Task: estimate the DFT (r2SCAN) result for a (010)-oriented Cs₂HfO₃ surface (Cmce, no. 64).
Answer: surface energy 0.16 J/m2

Task: estimate the DFT (r2SCAN) result for a (001)-oriented TiNbB₂ surface (Amm2, no. 38).
Answer: surface energy 2.73 J/m2